Q: What does r2SCAN+rVV10 give for Br6 K3 Lu1 in R3?
A: The E_f is -2.02 eV/atom.

Q: What does r2SCAN+rVV10 give for Al2 K1 Na1 S4 in P21?
A: The E_f is -1.44 eV/atom.

Q: What does DFT-r2SCAN give for Cu1 F6 Pb2 in I4/mmm?
A: The E_f is -2.31 eV/atom.

Task: estimate the DFT-r2SCAN result for Li2 Mn1 N2 in I41/amd.
Answer: E_f -0.36 eV/atom

Task: estimate the DFT-PBE result for Fe7 Ge4 Mn4 in P-43m.
Answer: E_f -0.07 eV/atom

Task: estimate the HSE06+D3 result for P2 Se6 Tb1 Tl1 in P21.
Answer: E_f -0.76 eV/atom

Q: What does DFT-r2SCAN give for Al1 Cu3 Pa2 in P63/mmc?
A: The E_f is -0.12 eV/atom.

Q: What does r2SCAN+U give for MgMnVF6 in P42nm?
A: The E_f is -3.26 eV/atom.

Q: What does DFT-r2SCAN give for Al1 Be1 Y1 in P63/mmc?
A: The E_f is -0.29 eV/atom.

Task: estimate the DFT-PBE result for Li4Sr3Sb4 in Immm.
Answer: E_f -0.88 eV/atom

Task: estimate the r2SCAN+U result for Cs3 Mn5 O12 in Pm.
Answer: E_f -1.82 eV/atom

Q: What does r2SCAN+rVV10 give for Au2 Ba1 Se2 in Pnma?
A: The E_f is -0.97 eV/atom.

When LiBO2 (P21/c) is measured, the formation enthalpy is -1019.2 kJ/mol, or -2.6408 eV/atom (monoclinic, 298 K).
Task: estimate the r2SCAN+rVV10 result for alpha-LiBO2.
Answer: E_f -2.57 eV/atom

Q: What does r2SCAN+U give for F6 K2 Mo1 in C2/m?
A: The E_f is -2.95 eV/atom.

Q: What does DFT-r2SCAN give for Cu2 O3 Sr1 in P4/mmm?
A: The E_f is -1.34 eV/atom.

Task: estimate the r2SCAN+D4 result for Br1 Cl2 O3 Y3 in Cmme.
Answer: E_f -3.40 eV/atom

Task: estimate the DFT-r2SCAN result for Li1 N2 Pa1 in Fm-3m.
Answer: E_f -1.34 eV/atom

Task: estimate the r2SCAN+rVV10 result for I3 N3 Ti2 Zr1 in Pmm2 (no spin).
Answer: E_f -1.46 eV/atom

Q: What does DFT-r2SCAN give for Cu1 Na6 O6 Pd2 in C2/m?
A: The E_f is -1.24 eV/atom.

Q: What does DFT-r2SCAN give for Cs5 Nb2 Sn10 in Amm2?
A: The E_f is -0.22 eV/atom.

Q: What does DFT-PBE give for B2 Li2 Rh3 in Pbam?
A: The E_f is -0.50 eV/atom.

Q: What does r2SCAN+rVV10 give for Rb2S2 in Immm?
A: The E_f is -1.09 eV/atom.

Q: What does DFT-r2SCAN give for O4 Sc1 Ta1 in Cmmm?
A: The E_f is -3.43 eV/atom.

Task: estimate the r2SCAN+U result for Cr1 Fe3 Li4 O8 in R-3m.
Answer: E_f -2.04 eV/atom

Q: What does DFT-PBEsol give for Ir4 K1 O8 in I4/m?
A: The E_f is -0.89 eV/atom.

Q: What does r2SCAN+U give for RbVMo2O8 in P-3m1?
A: The E_f is -2.17 eV/atom.

Q: What does DFT-r2SCAN give for As1 Cr2 O8 Ti1 in Imm2?
A: The E_f is -2.27 eV/atom.

Q: What does DFT-PBE give for Ir3 Na3 O12 Sr2 in P-62m?
A: The E_f is -1.41 eV/atom.

Q: What does r2SCAN+U give for Mn3 O6 Zn1 in R3?
A: The E_f is -1.90 eV/atom.

Q: What does r2SCAN+U give for Mn1 Ni6 O7 in R-3m?
A: The E_f is -1.33 eV/atom.

Q: What does DFT-r2SCAN give for Hf1 O6 U2 in P21/m?
A: The E_f is -3.64 eV/atom.

Task: estimate the r2SCAN+rVV10 result for Rb3(OH)3·2H2O in Pm.
Answer: E_f -1.34 eV/atom